First-principles data

Q: What does HISS give for Ti substituting for Ga near the a-HfO2/a-InGaZnO4 interface (2.9 Å into the amorphous InGaZnO4 from interface 1) (remark: one site in one model; shallow levels aren't counted)?
A: The stable charge q between the valence and conduction band edges of a-InGaZnO4 is 1 e.

Task: estimate the TASK result for Sn on Ga's site near the interface of amorphous Al2O3 on amorphous InGaZnO4 (2.5 Å into the amorphous InGaZnO4 from interface 2) (remark: one site in one model; shallow levels aren't counted).
Answer: stable charge q between the valence and conduction band edges of a-InGaZnO4 1 e